| Crystal | Space group | Case | Functional | Remark | Result |
|---|---|---|---|---|---|
| In3Pd | Pm-3m, No. 221 | fixed PdCd3 cell | LAK | doubtful | density of states within about 0.2 eV of the Fermi energy 0.320 states/eV per atom |
| BiSrSbO6 | P312, No. 149 | under 10 GPa pressure | PBE+D3 | doubtful | hole effective mass mh* harmonically averaged over directions 2.999 m₀ |